Simulation summary

Q: What does PET-OMAD-S (machine-learned potential) give for rhombohedral Ga5Al2As4Bi3 (space group R3m, No. 160)?
A: The min. optical phonon freq. at Γ (imag. as negative) is 22.17 cm⁻¹.

Task: estimate the PBEsol result for Hf2CAs (space group P63/mmc).
Answer: min. optical phonon freq. at Γ (imag. as negative) 77.70 cm⁻¹

Q: What does PET-OMat-S (machine-learned potential) give for orthorhombic Ti2W5 (space group Fmmm, No. 69)?
A: The min. optical phonon freq. at Γ (imag. as negative) is 46.10 cm⁻¹.

Task: estimate the SevenNet-0 (machine-learned potential) result for hexagonal Mo2WN (space group P63/mmc, No. 194).
Answer: min. optical phonon freq. at Γ (imag. as negative) 40.39 cm⁻¹

Task: estimate the PBEsol result for orthorhombic BaSeI (space group Immm, No. 71).
Answer: min. optical phonon freq. at Γ (imag. as negative) 37.00 cm⁻¹

Q: What does PBEsol give for rhombohedral CaB2GeO6 (space group R-3, No. 148)?
A: The min. optical phonon freq. at Γ (imag. as negative) is 182.3 cm⁻¹, the relative permittivity ε_r (electronic contribution, averaged over directions) is 3.342, the orientationally averaged refractive index in the long-wavelength limit is 1.828 and the refractive index difference n_e − n_o is -0.139.

Q: What does PET-OMat-S (machine-learned potential) give for monoclinic SrCd5Se6 (space group C2/m, No. 12)?
A: The min. optical phonon freq. at Γ (imag. as negative) is 30.77 cm⁻¹.

Task: estimate the PET-OMat-S (machine-learned potential) result for orthorhombic VHf2NbO8 (space group Cmm2, No. 35).
Answer: min. optical phonon freq. at Γ (imag. as negative) 64.01 cm⁻¹